Calculations on ZnKCl3 in Pm-3m, No. 221 with DFT-PBEsol yield an isotropic shear modulus μ (Hill approximation) of 20.01 GPa, a modulus of elasticity (Hill average) of 51.74 GPa, a C11 of 67.97 GPa, a C12 of 28.45 GPa and a C44 of 20.18 GPa.
With DFT (LDA), we obtain for TaSi5CGe5 in P3m1, No. 156 an electronic density of states near the Fermi level (within about 0.4 eV) of 0.392 states/eV per atom.
Calculations on CO2 in Pa-3, No. 205 with vdW-DF-cx yield a calculated band gap of 7.6 eV.
Calculations on Fe2TaB in Cmcm, No. 63 with DFT (LDA) yield a net spin moment of 0.6 μ_B/atom.
Calculations on Fe7Ni in Pmmm (+1% biaxial strain in the (100) plane) with EAM (force field) yield a volume of 12 Å^3/atom.
Calculations on VZr3O in Cmcm, No. 63 (spin-unpolarized) with DFT (LDA) yield an electronic density of states near the Fermi level (within about 0.2 eV) of 1.336 states/eV per atom.
Calculations on InAl3P3Sb in Pmm2 (+2% uniaxial strain along [001], other dimensions held) with rSCAN (remark: doubtful) yield a hole effective mass (harmonic mean over directions) of 0.279 mₑ.
Calculations on SnMgO2 in I4mm, No. 107 with rev-vdW-DF2 yield a volume of 17 Å^3/atom.
With r2SCAN+D3(BJ), we obtain for ZrTi3S8 in R-3m, No. 166 a hole effective mass (harmonic mean over directions) of 0.267 mₑ.
With DFT-HSE06, we obtain for CoGeO3 in Cmcm, No. 63 (remark: not the ground state) a net spin moment of 0.6 μ_B/atom.
Calculations on Fe5Ni4Si3 in C2/m with DFT-HSE06 yield a calculated band gap of 0.0 eV.
With GAM, we obtain for Al6C3N2 in R-3m, No. 166 (-1% uniaxial deformation along [1-100]) a strain energy of 0.943 meV per atom and a uniaxial stress (tension positive) of -2.438 GPa.
With BEEF-vdW, we obtain for EuCuAs in P-62m (remark: doubtful: it includes the strain energy of another functional's geometry) a ΔE relative to I41md of 92.60 meV per atom.
With HSE06+D3, we obtain for C16H11N3 in P-1, No. 2 (at 1 GPa) a d_max from H to its first coordination shell of 1.083 Å and a relative volume variation of -7.229 %.
With DFT-HSE06, we obtain for SiGe in P-6m2, No. 187 (biaxial ε∥ = -0.75%, (10-10) plane) a lowest optical phonon frequency at Γ (imaginary shown as negative) of 68.05 cm⁻¹.
With EAM (force field), we obtain for AlCo2Mo in Fm-3m, No. 225 a lowest optical phonon frequency at Γ (imaginary shown as negative) of 172.8 cm⁻¹.